DFT results

rutile TiO2 with 1 La for Ti and 1 interstitial H in 16 formula units (lowest arrangement found, stress-free, space group P1, the ideal rutile cell's axes a ≤ b, single domain at 0 K and fixed strain) was studied in r²SCAN+rVV10 with PBEsol's Born charges and ε∞ (remark: this method missed its lab check; the rutile cell is partly reconstructed; the rutile cell can't hold a distortion that may lower it; the cell is polar, so this may be a frozen ferroelectric's response; undoped rutile TiO2 comes out much too soft), where its average total (electronic + ionic) dielectric constant equals 171, its static dielectric constant along a equals 129, its static εr along b equals 163 and its εc(0) equals 223.

Within LDA, Gd-doped monoclinic HfO2 (P21/c) with Gd on 6.25% of cation sites and charge-compensating vacancies on 1.56% of O sites (zero stress, one Hf30Gd2O63 special quasirandom structure (SQS)) is found to have a mean static dielectric constant at fixed strain of 17.2, a smallest principal static relative permittivity, strain-clamped of 14.4, a middle eigenvalue of the static dielectric tensor at fixed strain of 17.7 and a largest principal low-frequency dielectric constant, clamped (fixed strain) of 19.5.

a perovskite SrTiO3 supercell of 8 formula units with 1 Ti replaced by Al and another 1 by Ta (most stable configuration found, fully relaxed, Pm symmetry, pseudocubic a ≤ b ≤ c, clamped single-domain values at 0 K) was studied in LDA (remark: the same calculation in r2SCAN+rVV10 missed its lab check; functionals disagree over twofold along one direction; the cell is polar, so this may be a frozen ferroelectric's response; omits the quantum motion that keeps real SrTiO3 non-polar), where its average total (electronic + ionic) dielectric constant equals 157, its static dielectric constant along a equals 141, its static εr along b equals 146 and its εc(0) equals 184.

Within GGA-PBEsol, a (001) superlattice of rock-salt MgO and BeO (4 and 2 cation planes in turn, stress-free, space group Pmn21, pseudocubic axes a ≤ b, single domain at 0 K and fixed strain) (remark: not checked against measurements; the rock-salt cell is probably only metastable; r2SCAN+rVV10 misses the rise in permittivity seen in real (Be,Mg)O films) is found to have an average total (electronic + ionic) dielectric constant of 11.3, a static permittivity ε⊥ perpendicular to the layers of 11.9, a static dielectric constant along a of 11.0, a static εr along b of 11.0 and an εc(0) of 11.9.

polar orthorhombic (Pca21) HfO2 with Sc on 6.25% of the cation sites and W on 3.12% of the cation sites (zero stress, one Hf29Sc2WO64 special quasirandom structure (SQS)) was studied in r²SCAN, where its mean static dielectric constant at fixed strain equals 22.5, its static dielectric constant for E ∥ a (long axis), clamped cell equals 19.6, its static dielectric constant along b at fixed strain equals 24.6 and its static relative permittivity εr along the polar c-axis at constant strain equals 23.2.

Within HSE, Y-doped polar orthorhombic Hf0.5Zr0.5O2 (Pca2₁) with Y on 18.8% of cation sites and charge-compensating vacancies on 4.69% of O sites (zero stress, one Hf13Zr13Y6O61 special quasirandom structure (SQS)) (remark: the polar phase is strongly distorted; a more distorted form of the stress-free polar phase is lower) is found to have a mean static dielectric constant at fixed strain of 25.1, a static dielectric constant for E ∥ a (long axis), clamped cell of 20.9, a static dielectric constant along b at fixed strain of 23.9 and a static relative permittivity εr along the polar c-axis at constant strain of 30.5.

tetragonal (P42/nmc) Hf0.5Zr0.5O2 with Tm on 18.8% of the cation sites and compensating vacancies on 4.69% of the O sites (stress-free, one quasi-random Hf13Zr13Tm6O61 cell) was studied in r²SCAN+rVV10 (remark: this method missed its lab check; nearer to cubic than to tetragonal), where its mean static dielectric constant at fixed strain equals 32.8, its smallest principal static relative permittivity, strain-clamped equals 27.6, its middle eigenvalue of the static dielectric tensor at fixed strain equals 31.8 and its largest principal low-frequency dielectric constant, clamped (fixed strain) equals 38.9.

Within HSE, Y-doped polar orthorhombic ZrO2 (Pca2₁) with Y on 18.8% of cation sites and charge-compensating vacancies on 4.69% of O sites (zero stress, one Zr26Y6O61 special quasirandom structure (SQS)) (remark: the polar phase is strongly distorted; a more distorted form of the stress-free polar phase is lower) is found to have a mean static dielectric constant at fixed strain of 27.4, an average high-frequency dielectric constant ε∞ of 4.45, a static dielectric constant for E ∥ a (long axis), clamped cell of 22.5, a static dielectric constant along b at fixed strain of 26.1 and a static relative permittivity εr along the polar c-axis at constant strain of 33.5.

Within r²SCAN+rVV10, tin-doped tetragonal-phase ZrO2 (P42/nmc), doping level 37.5% of cation sites (zero stress, one Zr20Sn12O64 special quasirandom structure (SQS)) (remark: this method missed its lab check; functionals disagree widely) is found to have a mean static dielectric constant at fixed strain of 50.9, a smallest principal static relative permittivity, strain-clamped of 15.9, a middle eigenvalue of the static dielectric tensor at fixed strain of 55.6 and a largest principal low-frequency dielectric constant, clamped (fixed strain) of 81.3.

monoclinic (P21/c) HfO2 with Bi on 6.25% of the cation sites and compensating vacancies on 1.56% of the O sites (stress-free, one quasi-random Hf30Bi2O63 cell) was studied in LDA, where its mean static dielectric constant at fixed strain equals 18.3, its smallest principal static relative permittivity, strain-clamped equals 15.2, its middle eigenvalue of the static dielectric tensor at fixed strain equals 19.1 and its largest principal low-frequency dielectric constant, clamped (fixed strain) equals 20.5.

Ga-doped monoclinic ZrO2 (P21/c) with Ga on 12.5% of cation sites and charge-compensating vacancies on 3.12% of O sites (in-plane lattice fixed to the polar phase's (001) plane at 0% biaxial strain, most stable orientation of this phase, one Zr28Ga4O62 special quasirandom structure) was studied in r²SCAN+rVV10 (remark: not checked against measurements), where its mean static dielectric constant at fixed strain equals 19.8, its static κ normal to the film at fixed strain, long axis out-of-plane, 2-fold axis in-plane equals 16.8, its average high-frequency dielectric constant ε∞ equals 4.80, its smallest principal static relative permittivity, strain-clamped equals 16.6, its middle eigenvalue of the static dielectric tensor at fixed strain equals 20.8 and its largest principal low-frequency dielectric constant, clamped (fixed strain) equals 22.1.

t-phase ZrO2 (P42/nmc) with 3.12% Zn (cation-site basis) and 1.56% compensating O vacancies (O-site basis) (zero stress, one Zr31ZnO63 special quasirandom structure (SQS)) was studied in r²SCAN+rVV10 (remark: this method missed its lab check), where its mean static dielectric constant at fixed strain equals 46.2, its smallest principal static relative permittivity, strain-clamped equals 19.1, its middle eigenvalue of the static dielectric tensor at fixed strain equals 58.3 and its largest principal low-frequency dielectric constant, clamped (fixed strain) equals 61.4.

Within LDA, polar orthorhombic (Pca21) HfO2 with Sc on 18.8% of the cation sites and compensating vacancies on 4.69% of the O sites (stress-free, one quasi-random Hf26Sc6O61 cell) (remark: the polar phase is strongly distorted; a more distorted form of the stress-free polar phase is lower) is found to have a mean static dielectric constant at fixed strain of 38.0, a static dielectric constant for E ∥ a (long axis), clamped cell of 20.8, a static dielectric constant along b at fixed strain of 26.6 and a static relative permittivity εr along the polar c-axis at constant strain of 66.6.

Within LDA, orthorhombic Pca2_1 Hf0.5Zr0.5O2 with Al and Sc on 6.25% and 6.25% of the cation sites and compensating V_O on 3.12% of the O sites (zero stress, one Hf14Zr14Al2Sc2O62 special quasirandom structure (SQS)) (remark: a more distorted form of the stress-free polar phase is lower) is found to have a mean static dielectric constant at fixed strain of 25.2, a static dielectric constant for E ∥ a (long axis), clamped cell of 20.4, a static dielectric constant along b at fixed strain of 25.5 and a static relative permittivity εr along the polar c-axis at constant strain of 29.6.

Within GGA-PBEsol, tetragonal (P42/nmc) ZrO2 with Lu on 3.12% of the cation sites and Ta on 3.12% of the cation sites (stress-free, one quasi-random Zr30LuTaO64 cell) (remark: the same calculation in r2SCAN+rVV10 missed its lab check; functionals disagree widely) is found to have a mean static dielectric constant at fixed strain of 59.5, a smallest principal static relative permittivity, strain-clamped of 20.3, a middle eigenvalue of the static dielectric tensor at fixed strain of 76.5 and a largest principal low-frequency dielectric constant, clamped (fixed strain) of 81.7.

Within r²SCAN+rVV10, orthorhombic Pca2_1 ZrO2 with Y and Si on 6.25% and 3.12% of the cation sites and compensating V_O on 1.56% of the O sites (zero stress, one Zr29Y2SiO63 special quasirandom structure (SQS)) is found to have a mean static dielectric constant at fixed strain of 26.6, a static dielectric constant for E ∥ a (long axis), clamped cell of 21.3, a static dielectric constant along b at fixed strain of 27.1 and a static relative permittivity εr along the polar c-axis at constant strain of 31.4.

Within LDA, polar orthorhombic (Pca21) HfO2 with Sr on 3.12% of the cation sites and compensating vacancies on 1.56% of the O sites ((111) film at +1% biaxial strain, one quasi-random Hf31SrO63 cell) (remark: not checked against measurements) is found to have a mean static dielectric constant at fixed strain of 22.0, a static relative permittivity εr along the film normal at constant strain of 21.6, an average high-frequency dielectric constant ε∞ of 5.10, a static dielectric constant for E ∥ a (long axis), clamped cell of 19.8, a static dielectric constant along b at fixed strain of 23.8 and a static relative permittivity εr along the polar c-axis at constant strain of 22.4.

Within GGA-PBEsol, a rutile cell of 8 TiO2 formula units in which germanium replaces 1 of the titanium atoms (single-domain C2/m phase at 0 K, (110) thin film with 0% in-plane biaxial strain, axes as in undistorted rutile, a ≤ b, strain held fixed) (remark: the same calculation in r2SCAN+rVV10 missed its lab check; for one orientation of the dopants; undoped rutile TiO2 comes out much too soft) is found to have an average total (electronic + ionic) dielectric constant of 162, a through-thickness static relative permittivity of 98.4, a static dielectric constant along a of 141, a static εr along b of 141 and an εc(0) of 202.

Within r²SCAN+rVV10, tin-doped tetragonal-phase Hf0.5Zr0.5O2 (P42/nmc), doping level 6.25% of cation sites (in-plane lattice fixed to the polar phase's (001) plane at -2% biaxial strain, most stable orientation of this phase, one Hf15Zr15Sn2O64 special quasirandom structure) (remark: this method missed its lab check; the tetragonal cell is distorted, and is tetragonal only on average) is found to have a mean static dielectric constant at fixed strain of 50.4, a static εr normal to the film (constant strain, C4 axis along the film normal) of 17.6, a smallest principal static relative permittivity, strain-clamped of 17.6, a middle eigenvalue of the static dielectric tensor at fixed strain of 47.3 and a largest principal low-frequency dielectric constant, clamped (fixed strain) of 86.2.

Lu-doped polar orthorhombic Hf0.5Zr0.5O2 (Pca2₁) with Lu on 6.25% of cation sites and charge-compensating vacancies on 1.56% of O sites ((001) film, biaxial strain ε = 0%, one quasi-random cation arrangement in a Hf15Zr15Lu2O63 cell) was studied in GGA-PBEsol (remark: not checked against measurements), where its mean static dielectric constant at fixed strain equals 23.8, its static relative permittivity εr along the film normal at constant strain equals 24.9, its average high-frequency dielectric constant ε∞ equals 5.25, its static dielectric constant for E ∥ a (long axis), clamped cell equals 20.9, its static dielectric constant along b at fixed strain equals 25.7 and its static relative permittivity εr along the polar c-axis at constant strain equals 24.9.

Within GGA-PBEsol, Y-doped polar orthorhombic Hf0.5Zr0.5O2 (Pca2₁) with Y on 6.25% of cation sites and charge-compensating vacancies on 1.56% of O sites ((111) film, biaxial strain ε = -1%, one quasi-random cation arrangement in a Hf15Zr15Y2O63 cell) (remark: not checked against measurements) is found to have a mean static dielectric constant at fixed strain of 23.5, a static relative permittivity εr along the film normal at constant strain of 23.8, an average high-frequency dielectric constant ε∞ of 5.24, a static dielectric constant for E ∥ a (long axis), clamped cell of 20.5, a static dielectric constant along b at fixed strain of 25.1 and a static relative permittivity εr along the polar c-axis at constant strain of 24.9.

Within LDA, perovskite-phase CaTiO3 with La occupying 2 of the Ca sites and Ga occupying 2 of the Ti sites in 8 formula units (one quasi-random cell, stress-free, space group Pm, pseudocubic axes a ≤ b ≤ c, single domain at 0 K and fixed strain) (remark: the same calculation in r2SCAN+rVV10 missed its lab check; the perovskite cell's tilts and polarity may come from its cation order; functionals disagree over twofold along one direction; the cell is polar, so this may be a frozen ferroelectric's response; r2SCAN+rVV10 overestimates undoped CaTiO3's permittivity) is found to have an average total (electronic + ionic) dielectric constant of 104, a static dielectric constant along a of 114, a static εr along b of 135 and an εc(0) of 62.1.

Within GGA-PBEsol, Sr2HfO4 in the Ruddlesden-Popper structure ((001) film at -2% biaxial strain, space group Pbca, the ideal Ruddlesden-Popper cell's axes a ≤ b, single domain at 0 K and fixed strain) (remark: not checked against measurements) is found to have an average total (electronic + ionic) dielectric constant of 23.4, a through-thickness static relative permittivity of 14.5, a static dielectric constant along a of 27.8, a static εr along b of 27.8 and an εc(0) of 14.5.

anatase TiO2 with 1 Ca for Ti and 2 Ta for Ti in 8 formula units (lowest arrangement found, stress-free, space group P1, the ideal anatase cell's axes a ≤ b, single domain at 0 K and fixed strain) was studied in LDA (remark: the same calculation in r2SCAN+rVV10 missed its lab check; the cell is polar, so this may be a frozen ferroelectric's response), where its average total (electronic + ionic) dielectric constant equals 44.0, its static dielectric constant along a equals 39.2, its static εr along b equals 71.6 and its εc(0) equals 21.1.

monoclinic (P21/c) Hf0.5Zr0.5O2 with La on 6.25% of the cation sites, compensating vacancies on 1.56% of the O sites and uncompensated vacancies on 3.12% of the O sites (stress-free, one quasi-random Hf15Zr15La2O61 cell) was studied in HSE (remark: not checked against measurements), where its mean static dielectric constant at fixed strain equals 19.2, its average high-frequency dielectric constant ε∞ equals 4.77, its smallest principal static relative permittivity, strain-clamped equals 16.2, its middle eigenvalue of the static dielectric tensor at fixed strain equals 19.7 and its largest principal low-frequency dielectric constant, clamped (fixed strain) equals 21.6.

La-doped monoclinic HfO2 (P21/c) with La on 18.8% of cation sites and charge-compensating vacancies on 4.69% of O sites (zero stress, one Hf26La6O61 special quasirandom structure (SQS)) was studied in HSE, where its mean static dielectric constant at fixed strain equals 18.6, its smallest principal static relative permittivity, strain-clamped equals 16.6, its middle eigenvalue of the static dielectric tensor at fixed strain equals 18.7 and its largest principal low-frequency dielectric constant, clamped (fixed strain) equals 20.5.

Within GGA-PBEsol, t-phase ZrO2 (P42/nmc) with 6.25% Lu (cation-site basis) and 1.56% compensating O vacancies (O-site basis) (in-plane lattice fixed to the polar phase's (111) plane at +2% biaxial strain, most stable orientation of this phase, one Zr30Lu2O63 special quasirandom structure) (remark: the same calculation in r2SCAN+rVV10 missed its lab check; the tetragonal cell is distorted, and is tetragonal only on average) is found to have a mean static dielectric constant at fixed strain of 48.8, a static ε^S33 in the film frame, fourfold axis at ~55° to the film normal of 28.9, a smallest principal static relative permittivity, strain-clamped of 21.4, a middle eigenvalue of the static dielectric tensor at fixed strain of 37.6 and a largest principal low-frequency dielectric constant, clamped (fixed strain) of 87.4.

Within r²SCAN+rVV10, Hf0.5Zr0.5O2 (Pca2₁) doped with Ti at 6.25% of the cation sublattice (zero stress, one Hf15Zr15Ti2O64 special quasirandom structure (SQS)) is found to have a mean static dielectric constant at fixed strain of 25.2, a static dielectric constant for E ∥ a (long axis), clamped cell of 21.7, a static dielectric constant along b at fixed strain of 27.4 and a static relative permittivity εr along the polar c-axis at constant strain of 26.5.

polar orthorhombic (Pca21) ZrO2 with Ge on 6.25% of the cation sites ((111) film at +1% biaxial strain, one quasi-random Zr30Ge2O64 cell) was studied in GGA-PBEsol (remark: not checked against measurements), where its mean static dielectric constant at fixed strain equals 28.8, its static relative permittivity εr along the film normal at constant strain equals 29.5, its average high-frequency dielectric constant ε∞ equals 5.45, its static dielectric constant for E ∥ a (long axis), clamped cell equals 21.9, its static dielectric constant along b at fixed strain equals 31.9 and its static relative permittivity εr along the polar c-axis at constant strain equals 32.7.

Within r²SCAN, monoclinic (P21/c) ZrO2 with Al on 12.5% of the cation sites and compensating vacancies on 3.12% of the O sites, with the dopants filling adjacent cation planes in turn, normal to the polar phase's a axis (relaxed lattice, Zr28Al4O62 simulation cell) is found to have a mean static dielectric constant at fixed strain of 19.3, a smallest principal static relative permittivity, strain-clamped of 16.0, a middle eigenvalue of the static dielectric tensor at fixed strain of 20.2 and a largest principal low-frequency dielectric constant, clamped (fixed strain) of 21.7.

tetragonal HfO2:Y,Ta (P42/nmc, 6.25% Y and 6.25% Ta relative to all cations) (in-plane lattice fixed to the polar phase's (001) plane at -2% biaxial strain, most stable orientation of this phase, one Hf28Y2Ta2O64 special quasirandom structure) was studied in GGA-PBEsol (remark: the same calculation in r2SCAN+rVV10 missed its lab check; the tetragonal cell is distorted, and is tetragonal only on average), where its mean static dielectric constant at fixed strain equals 30.7, its static εr normal to the film (constant strain, C4 axis along the film normal) equals 19.9, its smallest principal static relative permittivity, strain-clamped equals 19.8, its middle eigenvalue of the static dielectric tensor at fixed strain equals 32.9 and its largest principal low-frequency dielectric constant, clamped (fixed strain) equals 39.3.

Within r²SCAN+rVV10 with PBEsol's Born charges and ε∞, Ca-substituted perovskite SrHfO3 (6 Ca on Sr sites per 8 formula units) (one quasi-random atomic arrangement, lattice vectors frozen at their stress-free values, symmetry P21/m, pseudo-cubic axes a, b, c from shortest to longest, one domain at 0 K) (remark: this method missed its lab check) is found to have an average total (electronic + ionic) dielectric constant of 27.2, a static dielectric constant along a of 32.8, a static εr along b of 25.9 and an εc(0) of 22.9.